Simulation summary

compound  system  functional  remark  initial-state In 1s core-level binding energy shift relative to the In average in the defect-free film [eV]  In 1s binding energy shift without final-state effects, relative to the same atom in the absence of the defect [eV]
amorphous InGaZnO4 (cooled at 3 K/ps)  In atom (bonded to 4 O and 1 H; to 5 O without the defect; 1.83 Å from the defect) at interstitial H (charge -1; as H on metal; nearest metals Zn at 1.6 Å, In at 1.8 Å, In at 3.4 Å, In at 3.4 Å and Zn at 3.4 Å)  DFT (r2SCAN)  not checked against measurements; a learned potential made the glass; usually not the lowest form at this charge; includes a lasting rearrangement of the glass; without the cell's charged background, about 0.2 eV higher per unit of positive charge; with the core hole its sign may differ  -0.03  0.07